Simulation summary

Calculations on the etch step *Ti + *OH + HBr(g) → *Ti-Br + H2O(g) (HBr turning OH into H2O; once the site has reacted with 1 HBr) on bare anatase TiO2(101) (1.16 nm² cell) with r2SCAN+rVV10 yield an interatomic distance between the newly bonded Ti and Br atoms in the product of 2.46 Å.